Within DFT-r2SCAN, YCd2Si2 (space group P-3m1) is found to have an electronic density of states at the Fermi level N(EF) of 0.323 states/eV per atom. Fe1 O2 Zn1 (space group P4/mmm) was studied in DFT-PBE, where its electronic density of states at the Fermi level N(EF) equals 0.604 states/eV per atom, its Fermi-surface average of vF equals 2.127 10⁵ m/s, its spin polarisation near the Fermi level equals -96.12 % and its highest spin magnetic moment among all atomic sites equals 3.569 Bohr magnetons. N1 Zr1 (space group Fm-3m) (same cell size and shape as InN) was studied in WC, where its electronic density of states at the Fermi level N(EF) equals 0.370 states/eV per atom and its Fermi-surface average of vF equals 9.489 10⁵ m/s. Within DFT (LDA), C1 Hf1 N2 Zr2 (space group P3m1) (at a pressure of 6 GPa) is found to have an electronic density of states at the Fermi level N(EF) of 0.311 states/eV per atom.